DFT results

We ran r²SCAN+rVV10 on rev-vdW-DF2 geometries on an ordered monolayer of the thiol C11H22S (R-SH → RS* + ½ H2, R = undec-10-enyl) on bare Ni(111) (5.5 molecules per nm², 2 per cell) (remark: not checked against measurements; uncertain by about 0.2 μB) and found that its change in the ferromagnetic slab's spin moment on coating is -0.3 μB per molecule.
We ran DFT (r2SCAN) on the (110) face of ScN in #225 (slab thickness 15.9 Å, stepped termination, in-plane cell 4.50 Å × 6.36 Å) (remark: on a k-mesh that may miss the band edges) and found that its computed band gap of the slab (with its surface states) is 0.66 eV.
When a surface O atom (bonded to H and 3 Y; 0.2 Å above the adsorbate-free surface's top heavy atom) beside reacted hexafluoroacetylacetone (enol) (split into C5HF6O2 (on Y) and H (on O)) on bare (111) slab of bixbyite-phase Y₂O₃ (adsorption density 0.52 nm⁻²) is calculated with r²SCAN ΔSCF on r²SCAN+rVV10 geometries (remark: its lab check passed, but had no case like this; other products may be lower), the core-level O 1s binding energy (from the vacuum level of the adsorbate-free surface, calibrated to one measured line) is 536.54 eV, the core-level O 1s binding-energy shift (relative to the substrate's own line) is 2.73 eV, the initial-state part of the O 1s shift (relative to the substrate's own line) is 1.37 eV and the final-state (screening) part of the O 1s shift (relative to the substrate's own line) is 1.36 eV.
We ran r²SCAN+rVV10 on an N atom (in C4H12N2Sn; bonded to 2 C and Sn; one of 2 alike) of the adsorbed product of the step O-H* + O-Sn(NMe2)3* → (O)2Sn(NMe2)2* + HNMe2 (earlier: Sn(NMe2)4 binds at O-H and loses NMe2 as HNMe2) on amorphous InGaZnO₄ with 6.9 OH groups/nm² (adsorption density 0.86 nm⁻²) (remark: one small patch, and a learned potential made the glass; the surface is metastable, as it has a lower form; the product may have lower forms) and found that its bond length N-C is 1.45 Å, its bond length N-Sn is 2.03 Å and its height above the adsorbate-free surface's top heavy atom is 2.3 Å.
We ran r²SCAN + T-matrix and Boltzmann transport on Naᵢ in beta-Si₃N₄ in #176 (direction-averaged, q = +1, n_def = 1e20 cm⁻³, carrier-phonon scattering not included) (remark: this method missed its lab check on dopants that give free carriers; the defect's scattering is probably a little low; this method makes the pure crystal's conductivity far too high; rough, as an atom is too loosely held to be harmonic) and found that its lattice thermal conductivity at 300 K (free paths limited by boundaries to 20 nm) is 22.1 W/(m K), its lattice thermal conductivity at 300 K (free paths limited by boundaries to 100 nm) is 52.0 W/(m K) and its lattice thermal conductivity at 300 K (free paths limited by boundaries to 1000 nm) is 102 W/(m K).
When RuO₄ adsorbed on the bare (111) facet of Al (coverage 0.91 per nm², reacted: split into RuO3 (on Al) and O (on Al), 1 Ru-O bond opened) is calculated with rev-vdW-DF2 (remark: the same calculation in r2SCAN+rVV10 missed its lab check; other products may be lower), the reactive adsorption energy from the gas (negative if exothermic) is -7.92 eV.
When a Ga atom (with a share of the trapped electrons; neighbours O at 1.83, 1.97 and 2.00 Å; nearest metal Ga at 2.46 Å; 2.41 Å from the defect) at interstitial H (charge -1; as a hydroxyl; nearest metals Zn at 2.4 Å, Ga at 2.4 Å, Ga at 2.4 Å, Zn at 2.5 Å and Ga at 2.6 Å) in amorphous oxide of Ga and Zn in the atomic ratio 2:1 is calculated with HSE06 on r²SCAN geometries (remark: such values missed their lab check; a learned potential made the glass; metals trap two of the electrons; includes a lasting rearrangement of the glass), the quadrupole coupling C_Q of ⁷¹Ga is -33.2 MHz and the field-gradient asymmetry η is 0.67.
When the O-site F dopant in amorphous InGaZnO (In/Ga/Zn = 3/1/2) (in place of an O atom that was bonded to four In atoms at 2.08, 2.16, 2.20 and 2.28 Å) is calculated with HISS (remark: a learned potential made the glass; not checked against measurements; one site in one model), the Fermi level, counted upwards from the conduction band minimum, at which the ion takes two electrons and parts into a neutral O vacancy and a distant ion (charge +1) is 0.21 eV.
When an extra Nb atom in amorphous Si3N4 (charge +4, Fermi level at mid-gap, mean over cells' lowest sites) is calculated with r²SCAN+rVV10 on r²SCAN geometries (remark: not checked against measurements; a learned potential made the glass; the guest binds to a flaw of the glass in some cells), the solution energy (against bulk Nb) is 4.87 eV and the solution energy (against a free Nb atom) is -1.90 eV.
When Re_Sr in cubic SrTiO₃ is calculated with hybrid DFT (HSE06) (remark: spin-orbit coupling matters here, and is left out; less sure for a partly filled d or f shell; the host's gap is unsure), the transition level above valence band (+4/+2) is 2.41 eV, the transition level below conduction band (+4/+2) is 0.92 eV, the transition level above valence band (+2/+1) is 3.07 eV and the transition level below conduction band (+2/+1) is 0.26 eV.
We ran optB88-vdW//rev-vdW-DF2 on the elementary step AlCl₃* → AlCl₂* + Cl* on the Al termination of Al₃Ti(110) at 15.0 nm⁻² F precoverage (in-plane cell area 1.4 nm²) (remark: the same calculation in rev-vdW-DF2 missed its lab check on clean surfaces' barriers; the saddle has no imaginary mode on a rigid slab; the surface itself rearranges; counts from the reactant's rearranged layer; may include a further rebuilding of the surface; it binds differently on the clean surface) and found that its energy of the transition state less that on the clean surface, both relative to the gas is 1.05 eV.
When vacancy-mediated migration of Pd in Nb₄N₃ in #139 (substitutional on the Nb site, paired with V_Nb) is calculated with optB86b-vdW on r²SCAN geometries (remark: not checked against measurements; activation energies built on it missed their lab check), the migration barrier (within the (001) plane) is 3.43 eV, the upper bound on the migration barrier (in all three dimensions) is 3.95 eV and the top of the highest hop in which the guest moves (above the lowest guest-vacancy pair) is 1.69 eV.
When the reaction Al(CH3)3Cl* + WO2Cl* → Al(CH3)2Cl* + WO2(CH3)Cl* on W(110) is calculated with harmonic transition-state theory on r²SCAN+rVV10//rev-vdW-DF2 (remark: the same calculation in rev-vdW-DF2 missed its lab check on barriers; a bond is so stretched that an adsorbate may be little more than its pieces; only an estimate, as no saddle converged), the log10 of the forward rate constant in s⁻¹ (200 °C, per site at unit coverages) is 2.4, the log10 of the forward rate constant in s⁻¹ (300 °C, per site at unit coverages) is 4.0 and the log10 of the forward rate constant in s⁻¹ (400 °C, per site at unit coverages) is 5.2.
We ran DFT (PBEsol) on the band of the O-Si stretch of SiH bonded to Hf and two O (one mode per cell) at the reacting site after the step O-H* + SiH3(NSi2H6) → O-SiH3* + disilazane on (1̄11) facet of monoclinic HfO₂ hydroxylated to 2.3 terminal and 2.3 bridging OH sites per nm² (in-plane cell area of 1.3 nm²) (remark: such values missed their lab check in r2SCAN+rVV10; the product may have lower forms) and found that its harmonic wavenumber is 714 cm-1.
When Al_Zr–Ta_Zr in monoclinic ZrO₂ in #14 (charge 0, atom: Al with 6 O at 1.86 to 2.09 Å, part of the defect) is calculated with PBEsol ΔSCF on r²SCAN geometries (remark: such values missed their lab check, which had only other elements), the core-level Al 2p binding-energy shift (relative to Al on Zr's site at charge -1) is 0.13 eV.
When Mnᵢ in ordered Ga₀.₁₂₅Al₀.₈₇₅N in #8 (ordered alloy) is calculated with hybrid DFT (HSE06) (remark: a lower state may be missing; less sure for a partly filled d or f shell; the host's gap may be too narrow; this method missed its lab check), the transition level above valence band (+3/+2) is 0.51 eV, the transition level below conduction band (+3/+2) is 4.72 eV, the transition level above valence band (+2/+1) is 2.68 eV, the transition level below conduction band (+2/+1) is 2.55 eV, the transition level above valence band (+1/0) is 4.10 eV and the transition level below conduction band (+1/0) is 1.13 eV.